HgPbS2 in P-4m2 by PET-OMAD-S (machine-learned potential) → max. Γ phonon freq. (computed cell) 257.5 cm-1
Ge in Cmmm by MACE-MPA-0 (machine-learned potential) → max. Γ phonon freq. (computed cell) 111.3 cm-1
LiNbO3-type ZnGeO3 in R3c by DFT-r2SCAN → max. Γ phonon freq. (computed cell) 750.9 cm-1
Ti2Zr2N in P4/mmm by PET-MAD-S 1.6 (machine-learned potential) → max. Γ phonon freq. (computed cell) 541.1 cm-1